{"compound": "MgYIn", "space_group": "No. 189", "system": "substitutional Zn impurity at the Mg site (Zn(Mg)), 16.7% Zn", "method": "DFT (PBEsol)", "density of states within about 0.4 eV of the Fermi level [states/eV per atom]": 0.321}
{"compound": "CoPdGe₂Si₂", "space_group": "No. 160", "method": "DFT (PBEsol)", "density of states within about 0.4 eV of the Fermi level [states/eV per atom]": 0.277}
{"compound": "Co₂Hf₃Si₄", "space_group": "No. 12", "system": "neutral Co-on-Si antisite defect (Co(Si)) (3-fold site), 27-atom cell", "method": "HSE06 hybrid DFT", "density of states within about 0.4 eV of the Fermi level [states/eV per atom]": 0.367}
{"compound": "Zr₆GaO", "space_group": "No. 148", "method": "r2SCAN meta-GGA", "density of states within about 0.4 eV of the Fermi level [states/eV per atom]": 0.796}
{"compound": "Fr2AgF6", "space_group": "Fm-3m", "system": "neutral Ag vacancy, 36-atom cell", "method": "DFT (PBEsol)", "remark": "doubtful: the average over energy may be far from the value at the Fermi level itself, and can even change the other way", "density of states within about 0.4 eV of the Fermi level [states/eV per atom]": 1.518}
{"compound": "D03 Fe₃Ge", "system": "substitutional Ga impurity at the Ge site (Ga(Ge)), 1 in 8", "method": "rMS-RPBEl", "density of states within about 0.4 eV of the Fermi level [states/eV per atom]": 0.876, "spin polarisation near the Fermi level [%]": -41.04, "net spin moment of the cell [μB]": 51.87, "largest spin moment on one atom [μB]": 2.518}
{"compound": "NaBa₃Ta₂O₉", "space_group": "No. 164", "system": "substitutional S impurity at the O site (S(O)) (next to 2 Ta), 1 in 18", "method": "DFT (PBEsol)", "density of states within about 0.4 eV of the Fermi level [states/eV per atom]": 0.586}
{"compound": "Sn₄S₃SeTe₄", "space_group": "No. 156", "system": "substitutional Al impurity at the Sn site (Al(Sn)) (site 1 of 4), 1 in 12", "method": "rev-vdW-DF2", "density of states within about 0.4 eV of the Fermi level [states/eV per atom]": 0.351}
{"compound": "La₂Rh₃Ge", "space_group": "No. 194", "method": "vdW-DF2", "density of states within about 0.4 eV of the Fermi level [states/eV per atom]": 0.680}
{"compound": "ZrAu", "space_group": "No. 123", "system": "substitutional Pt impurity at the Au site (Pt(Au)), 1 in 16", "method": "OFR2", "density of states within about 0.4 eV of the Fermi level [states/eV per atom]": 1.010}
{"compound": "MgY₃Rh₈", "space_group": "No. 8", "system": "neutral Y vacancy defect (v(Y)) (next to 3 Mg, 12 Rh and 1 Y), 36-atom cell", "method": "r2SCAN+SOC", "density of states within about 0.4 eV of the Fermi level [states/eV per atom]": 0.784}
{"compound": "YFe₆Si₆", "space_group": "No. 191", "system": "substitutional Ge impurity at the Si site (Ge(Si)) (site 2 of 3), 1 in 18", "method": "r2SCAN meta-GGA", "density of states within about 0.4 eV of the Fermi level [states/eV per atom]": 0.466, "spin polarisation near the Fermi level [%]": -16.06, "net spin moment of the cell [μB]": 36.17, "largest spin moment on one atom [μB]": 2.275}
{"compound": "Hf₆Zr₂N", "space_group": "No. 225", "system": "substitutional Pb impurity at the Hf site (Pb(Hf)), 1 in 24", "method": "r2SCAN+SOC", "density of states within about 0.4 eV of the Fermi level [states/eV per atom]": 0.994}
{"compound": "Sc₂HfB₆", "space_group": "No. 191", "method": "HISS", "density of states within about 0.4 eV of the Fermi level [states/eV per atom]": 0.192}
{"compound": "Nb3Au2", "space_group": "I4/mmm", "system": "Co substituting for Au, 10% Co", "method": "BEEF-vdW", "density of states within about 0.4 eV of the Fermi level [states/eV per atom]": 0.745}
{"compound": "Hf₂Pd₉Sn", "space_group": "No. 123", "system": "substitutional Ag impurity at the Pd site (Ag(Pd)) (site 1 of 4), 1 in 18", "method": "r2SCAN meta-GGA", "density of states within about 0.4 eV of the Fermi level [states/eV per atom]": 0.257}